Computed values

Calculations on the reaction Si-CH3 + H2 → Si-H + CH4 of one molecule with one Si-CH3 bond in porous OSG (SiCOH) network of composition Si27C18O45H54 with three Si atoms for every two methyl groups (mean over 3 typical bonds) with rev-vdW-DF2 on r2SCAN+rVV10 geometries (remark: barely checked against measurements; the glass is a bond-switching model; probably about 0.2 eV too low, to judge by coupled cluster on molecules) yield a transition-state energy relative to the gas-phase molecule and pristine glass of 2.95 eV and a ΔE‡ relative to the molecule's lowest minimum beside the bond of 3.03 eV. Calculations on gaseous InMe2(SiCl3) (name: dimethyl(trichlorosilyl)indium) with ωB97M-V without VV10//ωB97X-D3(BJ) yield a permanent dipole moment of 3.29 D. Calculations on an O atom (neighbours Ga at 1.83 Å (which has 2 O), Ga at 1.90 Å (4 O), In at 2.12 Å (5 O); 2.72 Å from the defect) at an O vacancy holding one H (charge 0; as H on metal; the missing O was bonded to 2 In and 1 Ga; nearest metals Ga at 1.9 Å, In at 2.0 Å, In at 2.3 Å, Ga at 3.3 Å and Zn at 3.4 Å) in amorphous InGaZnO_x (In/Ga/Zn molar ratio 3/2/1) with HSE06 on r2SCAN geometries (remark: a learned potential made the glass; it may ionize in a larger cell; this form is never the stable one in HSE06) yield a s-projected atomic spin population (PAW sphere) of 0.005 electrons and a p-orbital spin population in the atom's PAW sphere of 0.037 electrons. Calculations on P on Si's site next to interstitial H in β-Si3N4 (P63/m) (charge -1, spin 1/2, about C1 symmetry, nucleus: H with 1 N at 1.02 Å, part of the defect, 2.65 Å from the atom with the most spin) with PBEsol on HSE06 geometries (remark: this charge is never the stable one) yield a ¹H isotropic hyperfine coupling constant of -0.06 MHz, an axial component b of the ¹H hyperfine tensor (with A∥ = a + 2b) of 2.05 MHz and a site spin magnetisation (Voronoi-cell integration) of 0.003 electrons.